crystal, space group, case, functional, remark, result
FeNi₂Sn₇, "Fmm2, #42", -, PBE, -, enthalpy of formation -0.02 eV/atom
platinum, "Fm-3m, #225", -, WC, -, average DOS within approximately ±0.2 eV of the Fermi level 1.896 states/eV per atom; mean Fermi speed 4.112 10⁵ m/s
Ti₂GeO₆, "C222, #21", -, PBE, doubtful, hole effective mass mh* harmonically averaged over directions 2.336 m_e
Ga₂NP, "P-4m2, #115", -, PET-OMat-S (machine-learned potential), -, cell volume per atom 16.0 Å3/atom
SnGeSTe, "R3m, #160", "(0001) biaxial strain, ε = -1.2%", rev-vdW-DF2, -, cell volume per atom 27.2 Å3/atom
titanium monosilicide, "Cmmm, #65", uniaxially strained by -1% along [010], PBEsol, -, "average DOS within approximately ±0.2 eV of the Fermi level 0.553 states/eV per atom; energy relative to the unstrained structure 0.480 meV atom⁻¹; σ (uniaxial, tension positive) -1.079 GPa"
rutile germanium(IV) oxide, -, "(001) biaxial strain, ε = -1.5%", PBE, -, energy relative to the unstrained structure 4.852 meV atom⁻¹; mean in-plane stress σ∥ (positive = tensile) -5.089 GPa
YbC6, P63/mmc, -, PBEsol, doubtful, enthalpy of formation -0.10 eV/atom
KBiTi₂O₆, "Amm2, #38", -, RPBE, doubtful: it includes the strain energy of another functional's geometry, enthalpy of formation -2.25 eV/atom
Zn₃GeSSe₂Te, -, nanosheet, PBE+rVV10L, -, IP 4.99 eV
LaCu2, P6/mmm, at 1 GPa, PBE, -, frequency of the lowest Γ-point optical mode (negative values denote imaginary frequencies) 113.3 1/cm
W₃MoTe₈, "Pmm2, #25", -, GLLB-SC, doubtful, conduction-band effective mass 0.46 m_e